First-principles data

Within transition-state theory with Eckart tunneling on ωB97M-V//ωB97X-D3(BJ), the gas-phase ligand exchange SiH3N(CH3)2 + SiH(CH3)3 → SiH4 + Si(CH3)3(N(CH3)2) (remark: not checked against measurements) is found to have a log10 of the reaction probability per collision (100 °C, high-pressure limit) of -23.0, a log10 of the reaction probability per collision (200 °C, high-pressure limit) of -19.5, a log10 of the reaction probability per collision (300 °C, high-pressure limit) of -17.3 and a log10 of the reaction probability per collision (400 °C, high-pressure limit) of -15.7.